Compound & Space group & Case & Method & Remark & Formation energy [eV] \\
\hline
Ta2Mo4C3 & C2/m & neutral interstitial molybdenum, 27-atom cell, μ_i = μ_i(pure element) & DFT-r2SCAN & doubtful & 7.81 \\
Sr2Mg2SiGe & P4mm & neutral magnesium vacancy, 24-atom cell, μ_i = μ_i(pure element) & MACE-MPA-0 (machine-learned potential) & - & 1.56 \\